Simulation summary

Formula, Space group, Case, Theory, Remark, Result
Sn_Te point defect in suspended monolayer 2H-MoTe₂, -, -, r2SCAN+rVV10, such values missed their lab check, ε(+/0) − Ev -0.10 eV; Ec − ε(+/0) 1.27 eV; vacuum-referenced (+1/0) charge transition level -5.17 eV; ε(0/−) − Ev 0.73 eV; Ec − ε(0/−) 0.44 eV; vacuum-referenced (0/-1) charge transition level -4.35 eV
the gas-phase dissociation GaCl(NEtMe) → GaCl + NEtMe, -, -, PBE0-D3(BJ)//ωB97X-D3(BJ), not checked against measurements, D_0 0.81 eV
"nickel cluster containing 2 atoms, supported on molybdenum(110)", -, "most stable configuration found, no reaction with the surface", r2SCAN+rVV10, this method missed its lab check, island binding energy per atom with respect to well-separated adatoms (> 0 if bound) 0.14 eV; energy to remove one atom from the cluster as an isolated adatom 0.28 eV; energy per atom above the bulk-metal reference 0.22 eV; cluster binding energy per atom with respect to atoms in vacuum (> 0 if bound) 4.62 eV
"HfI₂(ads) → HfI(ads) + I(ads) on HfSi(210) (Si termination, b < c < a setting)", -, -, optB88-vdW//rev-vdW-DF2, the same calculation in rev-vdW-DF2 missed its lab check; the top lies below the separated reactants or products, activation energy from the adsorbed reactant 0.92 eV
monolayer MoS₂, -, "one impact of a neutral 5 eV H atom, incident along the normal, on a line that passes 1.44 Å from S at the top and 1.89 Å from S at the top, slab at 0 K", r2SCAN molecular dynamics, "the error in the total energy is over a tenth of the energy lost; one trajectory, not a mean", kinetic energy of all atoms neither sputtered nor reflected at the end of the run (95 fs) 0.09 eV; ΔE_pot(t_end = 95 fs) 0.04 eV; total energy absorbed by the damping that represents the bulk at the final time of 95 fs 0.00 eV
"bare NiSi(010), in the setting Pnma, whose b is the shortest axis", -, "Cl atom (bonded to Al) of intact adsorbed AlCl3, coverage 0.89 per nm²", RPBE ΔSCF on r2SCAN+rVV10 geometries, "not checked against measurements; the thin slab distorts; the surface is metastable, as it has a lower form; a charge-transfer final state, so the main line may lie higher", Cl 2p3/2 binding energy shift relative to Cl bonded to Al in gas-phase AlCl₃ (work function of the adsorbate-free surface added) -2.85 eV
alpha-GaN, -, "sodium replacing gallium, charge +1, spin 3/2, about C3v symmetry, nucleus: Ga with 4 N at 1.92 to 1.96 Å, 1.96 Å from the atom with the most spin, mean of 3 alike", PBEsol on HSE06 geometries, the isotropic part lacks core polarization, Fermi contact term for ⁶⁹Ga -24.5 MHz; dipolar hyperfine coupling T(⁶⁹Ga) (A∥ = A_iso + 2T) 0.90 MHz
S in-diffusion at θ-CuAl₂(001) (Al termination), -, "1.4 S atoms/nm², from its most stable site on the surface to that 2.15 to 5 Å deep", rev-vdW-DF2 + harmonic transition-state theory, "not checked against measurements; rough, as the saddle is mainly a motion of other atoms", log₁₀(k/s⁻¹) at 200 °C -25.1; log₁₀(k/s⁻¹) at 300 °C -18.5; log₁₀(k/s⁻¹) at 400 °C -13.9
polar o-HfO₂ with 3.12% of the cations replaced by Be and 1.56% of the O sites left vacant as compensation, -, "(001) growth plane, 0% biaxial strain, disorder represented by a single quasi-random Hf₃₁BeO₆₃ supercell", r2SCAN+rVV10, -, average Bader charge of Be 1.76 e; average Bader charge of Hf 2.73 e; average Bader charge of O -1.37 e
reactant adduct in the vapor-phase protolysis step TaBr₅ + N₂H₄ → Ta(NH₂NH)Br₄ + HBr, -, singlet state, ωB97M-V//ωB97X-D3(BJ), not checked against measurements, H − H(separated reactants) at 298 K -125.3 kJ mol⁻¹
"O–Na pair (neutral atoms, isolated)", -, most stable electronic state found within the spin-unrestricted approach, scalar-relativistic r2SCAN, -, ⟨S²⟩(R = 0.3 Å) 0.80; ⟨S²⟩(R = 0.35 Å) 0.81; ⟨S²⟩(R = 0.4 Å) 1.40; ⟨S²⟩(R = 0.45 Å) 0.78; ⟨S²⟩(R = 0.5 Å) 0.75; ⟨S²⟩(R = 0.6 Å) 0.75
anatase TiO₂, I4₁/amd, "tin replacing titanium, charge +1, spin 1/2, about C2v symmetry, nucleus: Ti with 6 O at 1.81 to 2.13 Å, 2.13 Å from the atom with the most spin, mean of 2 alike", HSE06, -, A_iso(⁴⁷Ti) 2.84 MHz; dipolar hyperfine constant T for ⁴⁷Ti (A∥ = a_iso + 2T) -0.16 MHz; ⁴⁷Ti quadrupolar coupling constant 28.4 MHz; ηQ 0.33; Voronoi spin population of the atom -0.020 electrons; local s-channel spin population (PAW-sphere projection) -0.001 electrons